Computed values

At the DFT (r2SCAN) level, a Ga atom (bonded to 4 O at 1.80 to 1.85 Å) in low-density amorphous InGaZnO4 (4.75 g/cm³) (no defects, quench #3) (remark: such values missed their lab check; a learned potential made the glass) shows a quadrupole coupling C_Q of ⁷¹Ga of 15.3 MHz and a field-gradient asymmetry η of 0.59.